First-principles data

* ZrTiSnSe6, sheet: LDA (remark: doubtful) electron affinity 5.49 eV
* GeP, two-dimensional (2D) nanosheet, +0.75% in-plane biaxial strain: LDA electron affinity 4.26 eV
* InI, two-dimensional (2D) nanosheet, -1.6% in-plane biaxial strain: HSEsol electron affinity 2.48 eV
* SnSb2Te4, two-dimensional (2D) nanosheet: HSE06 electron affinity 4.18 eV